Simulation summary

α-cristobalite SiO2(101) with 4.9 single silanols per nm², band of the skeletal bend at CH bonded to two C and Hf (mixed with the bend of CH bonded to two C and Hf; skeletal bend at Hf bonded to six C and two O; the highest in wavenumber of 3 such; one mode per cell) at the reacting site after the step O-H* + Hf(MeCp)2Me(OMe) → O-Hf(MeCp)Me(OMe)* + MeCpH, 1.6 nm² cell by PBEsol (remark: such values missed their lab check in r2SCAN+rVV10; the product may have lower forms) → ν̃_harm 840 cm-1